Calculated properties

individual Ir adatom on Pt(111) at +1.5% (tensile) in-plane biaxial strain by PBEsol (remark: functionals disagree on its spin) → d_min(adatom–Pt) at the lowest-energy adsorption site 2.40 angstrom, adsorption height at the most stable site, measured from the clean surface's topmost atom 1.53 angstrom, net atomic charge from Bader analysis at the most stable site 0.09 e, unsigned Hirshfeld spin moment of the adatom in its ground-state adsorption site 0.00 μ_B, hcp−fcc hollow-site energy difference 0.282 eV